When the reaction O-H* + O-Ta(NtBu)(NMe2)2* → (O)2Ta(NtBu)(NMe2)* + HNMe2 (later ligand exchange; following O-H* + Ta(NtBu)(NMe2)3 → O-Ta(NtBu)(NMe2)2* + HNMe2; the grafted Ta is bonded to one O of the surface) on amorphous SiO2 with 4.1 × 10¹⁴ OH groups/cm² (cell area 1.45 nm²) is calculated with r²SCAN+rVV10 (remark: may be largely strain; one patch of a glass that a learned potential made), the zero-point correction to the reaction energy (to the separated products) is 0.00 eV.
We ran PBEsol on HSE06 geometries on Ag on Hf's site in monoclinic HfO2 (P21/c) (charge 0, spin 1/2, about C1 symmetry, nucleus: O with 3 Hf at 2.07 to 2.15 Å, 2.68 Å from the atom with the most spin) and found that its isotropic ¹⁷O hyperfine coupling a is -2.47 MHz, its axial ¹⁷O hyperfine coupling b (A∥ = a + 2b) is -5.87 MHz, its quadrupole coupling eQVzz/h of ¹⁷O is 0.98 MHz and its net spin on the atom (in its Voronoi cell) is 0.036 electrons.
When the complex formed by P at the C position and O in an interstitial position (P_C–O_i) in 4H-SiC (#186) (4H polytype, charge 0, spin 1/2, on the quasi-cubic site of C, about C1 symmetry, nucleus: C with 4 Si at 1.84 to 1.89 Å, 1.87 Å from the atom with the most spin) is calculated with DFT-HSE06 (remark: this charge is never the stable one; probably depends on the cell's size; sensitive to the k-mesh), the net spin on the atom (in its Voronoi cell) is 0.024 electrons, the net s spin on the atom (in its PAW sphere) is 0.007 electrons and the net p spin on the atom (in its PAW sphere) is 0.001 electrons.
When Sn diffusion along the (11-22)[1-100] symmetric tilt grain boundary in hcp Ru is calculated with DFT-PBEsol (remark: the same calculation in r2SCAN missed its lab check), the activation energy including any defect formation (along [1-100]) is 4.30 eV, the activation energy including any defect formation (along [11-2-3]) is 3.84 eV, the activation energy in the easiest direction minus the bulk's is -1.22 eV and the activation energy in the easiest direction minus the bulk's, plus the segregation energy is -1.81 eV.